Computed values

At the r2SCAN + SOC + Boltzmann transport with a constant mean free path level, fcc lanthanum in Fm-3m (relaxed using the r2SCAN functional) (remark: the same calculation in r2SCAN missed its lab check; the structure isn't fully relaxed; the lattice has imaginary phonons at 295 K in one or more functionals) shows an ordinary low-field Hall coefficient R_H at 295 K (negative for electrons) of -0.061 ×10⁻¹⁰ m³/C.

At the r2SCAN + SOC + Boltzmann transport with a constant mean free path level, LuPtSi in Pnma (r²SCAN meta-GGA geometry, axes labelled c, a, b from longest to shortest) (remark: the same calculation in r2SCAN missed its lab check; so anisotropic that a polycrystal's value can lie far from the mean) shows a weak-field ordinary Hall coefficient at 295 K with the magnetic field along the a axis of 4.60 ×10⁻¹⁰ m³/C, a normal Hall coefficient at 295 K (low field along b, negative for n-type conduction) of 0.928 ×10⁻¹⁰ m³/C, a weak-field ordinary Hall constant at 295 K for a c-axis field (positive if hole-like) of 3.23 ×10⁻¹⁰ m³/C and an ordinary ⟨R_H⟩ (295 K, B → 0, orientation average) of 2.92 ×10⁻¹⁰ m³/C.